Q: What does r2SCAN give for the 21 non-hydroxyl O atoms (those within 4 Å of the defect) at an O vacancy holding two H (charge +2; as one H on metal and a hydroxyl; the missing O was bonded to 2 In and 2 Ga; nearest metals Ga at 1.9 Å, Ga at 2.4 Å, In at 2.5 Å, In at 3.0 Å and In at 3.4 Å) in a-In–Ga–Zn–O with cation ratio In:Ga:Zn = 2:3:1 (remark: not checked against measurements; a learned potential made the glass; without the cell's charged background, about 0.2 eV higher per unit of positive charge)?
A: The mean initial-state chemical shift in O 1s binding energy with respect to the same sites in the defect-free host is 0.23 eV.

Task: estimate the r2SCAN result for the 11 non-hydroxyl O atoms (those within 4 Å of the defect) at interstitial H (charge -1; as a hydroxyl; nearest metals Ga at 2.4 Å, Ga at 2.5 Å, Ga at 2.7 Å, Ga at 2.9 Å and Ga at 3.2 Å) in amorphous Ga2O3 (remark: not checked against measurements; a learned potential made the glass; metals trap two of the electrons; includes a lasting rearrangement of the glass; without the cell's charged background, about 0.2 eV higher per unit of positive charge).
Answer: mean initial-state chemical shift in O 1s binding energy with respect to the same sites in the defect-free host -0.15 eV